Formula & Case & Method & Remark & Thermochemical threshold energy at 0 K [eV] \\
\hline
gas-phase ion-pair formation e⁻ + HfCl(NMe2)2 → Hf(NMe2)2⁺ + Cl⁻ + e⁻ & - & ωB97M-V//ωB97X-D3(BJ) & not checked against measurements & 7.43 \\
dissociative electron attachment to gas-phase PdOF yielding PdO⁻ + F & - & ωB97M-V//ωB97X-D3(BJ) & not checked against measurements & 2.20 \\
the gas-phase dissociative ionization e⁻ + TaF4(OtBu) → TaF4 + OtBu⁺ (rearranged) + 2 e⁻ & - & PBE0-D3(BJ)//ωB97X-D3(BJ) & not checked against measurements & 10.58 \\
dissociative electron attachment to gas-phase HNSi yielding SiN⁻ + H & parent molecule: iminosilylene & ωB97M-V//ωB97X-D3(BJ) & not checked against measurements & 2.68 \\
dissociative electron attachment to gas-phase BCl(OH)2 yielding B(OH)2⁻ + Cl & - & PBE0-D3(BJ)//ωB97X-D3(BJ) & not checked against measurements & 4.81 \\
gas-phase ion-pair formation e⁻ + SiMe(vinyl) → Si(vinyl)⁺ + CH3⁻ + e⁻ & - & ωB97M-V//ωB97X-D3(BJ) & not checked against measurements & 9.73 \\
CO⁺ + Pt(CO) + 2e⁻ fragmentation channel of gas-phase Pt(CO)2 under electron impact & - & PBE0-D3(BJ)//ωB97X-D3(BJ) & not checked against measurements & 16.17 \\
gas-phase DEA pathway of Ru(C2H4)(CO)2 with Ru(CO)2⁻ as the ionic fragment and C2H4 as the neutral fragment & - & PBE0-D3(BJ)//ωB97X-D3(BJ) & not checked against measurements & 0.29 \\
electron-impact dissociative attachment of AsH2(CF3) gas forming AsH(CF3) and H⁻ & - & B2GP-PLYP-D3(BJ)//ωB97X-D3(BJ) & not checked against measurements & 2.54 \\
gas-phase EI fragmentation pathway Si(NH2)4 + e⁻ → [Si(NH2)3]⁺ + NH2 + 2e⁻ & - & B2GP-PLYP-D3(BJ)//ωB97X-D3(BJ) & not checked against measurements & 10.10 \\
gas-phase dissociative electron attachment e⁻ + SiH(NMe2)3 → SiH(NMe2)2 + NMe2⁻ & - & ωB97M-V//ωB97X-D3(BJ) & not checked against measurements & 3.73 \\
gas-phase dissociative ionization e⁻ + MoCpBr2 → MoCpBr + Br⁺ + 2 e⁻ & - & PBE0-D3(BJ)//ωB97X-D3(BJ) & not checked against measurements & 15.15 \\
the gas-phase dissociative ionization e⁻ + SiCl2BrI → SiCl2Br + I⁺ + 2 e⁻ & - & CCSD(T)//ωB97X-D3(BJ) & not checked against measurements & 13.27 \\
the gas-phase dissociative electron attachment e⁻ + SiH3Me → SiH3 + CH3⁻ & - & PBE0-D3(BJ)//ωB97X-D3(BJ) & not checked against measurements & 3.71 \\
gas-phase DEA pathway of Co(CO)3(NO) with Co(CO)2(NO)⁻ as the ionic fragment and CO as the neutral fragment & - & B2GP-PLYP-D3(BJ)//ωB97X-D3(BJ) & not checked against measurements & -0.03 \\
gas-phase dissociative electron attachment e⁻ + SnCl2(OtBu) → SnCl(OtBu)⁻ + Cl & - & r²SCAN-D4//ωB97X-D3(BJ) & not checked against measurements & 0.87 \\
gas-phase EI fragmentation pathway AuCl(PF3) + e⁻ → [AuCl]⁺ + PF3 + 2e⁻ & - & PBE0-D3(BJ)//ωB97X-D3(BJ) & not checked against measurements & 12.67 \\
gas-phase EI fragmentation YCl2Br + e⁻ → [YClBr]⁺ + Cl + 2e⁻ & - & r²SCAN-D4//ωB97X-D3(BJ) & not checked against measurements & 11.82 \\
the gas-phase ion-pair formation e⁻ + SiHMe2 → SiMe2⁺ + H⁻ + e⁻ & - & PBE0-D3(BJ)//ωB97X-D3(BJ) & not checked against measurements & 9.87 \\
gas-phase dissociative electron attachment e⁻ + In(OMe) → In⁻ + OCH3 & - & r²SCAN-D4//ωB97X-D3(BJ) & not checked against measurements; an atom's spin-orbit lowering may be too small & 2.83 \\
the gas-phase dissociative electron attachment e⁻ + SiH3(hfac) → SiH3 + hfac⁻ & hfac: hexafluoroacetylacetonato & PBE0-D3(BJ)//ωB97X-D3(BJ) & not checked against measurements & -0.04 \\
the gas-phase dissociative ionization e⁻ + SnBr2I → SnBrI + Br⁺ + 2 e⁻ & - & r²SCAN-D4//ωB97X-D3(BJ) & not checked against measurements & 13.53 \\
the gas-phase dissociative ionization e⁻ + Mo(allyl)(CO) → Mo(allyl)⁺ + CO + 2 e⁻ & - & PBE0-D3(BJ)//ωB97X-D3(BJ) & not checked against measurements; a ground state's spin is unsure & 7.74 \\
gas-phase dissociative electron attachment e⁻ + InH2Et → InHEt⁻ + H & - & ωB97M-V//ωB97X-D3(BJ) & not checked against measurements & 1.75 \\